* Zr-Nb-Fe compound ZrNbFe (space group P4/mmm), 1/1 SL: DFT (LDA) volume 15.8 Å3/atom
* LiSmTeSe (space group R3m), 1/1 SL: PET-OMat-S (machine-learned potential) volume 27.1 Å3/atom
* Sr-Au-Zn compound SrAuZn (space group Pnma): DFT-PBEsol volume 22.9 Å3/atom
* ordered ScPtPdZn₀.₅Cd₀.₅ (space group P4̄m2), 2/2 SL: MACE-MPA-0 (machine-learned potential) volume 16.8 Å3/atom